Computed values

Calculations on monoclinic La2 P1 Sr1 [Cm] with DFT-PBEsol yield a density of states within about 0.4 eV of the Fermi energy of 1.288 states/eV per atom.